## LuCoBN in P4/nmm
DFT (PBEsol) results
elastic constant C33: 428.1 GPa
elastic constant C44: 126.3 GPa
Poisson's ratio (Hill average): 0.258
longitudinal speed of sound in a polycrystal: 6.180 km/s
transverse speed of sound in a polycrystal: 3.529 km/s
elastic Debye temperature: 533.5 K

## Al3PO7 in R3m
BEEF-vdW results
elastic constant C33: 316.1 GPa
elastic constant C44: 79.66 GPa
Poisson's ratio (Hill average): 0.280
longitudinal speed of sound in a polycrystal: 9.374 km/s
transverse speed of sound in a polycrystal: 5.180 km/s
elastic Debye temperature: 785.9 K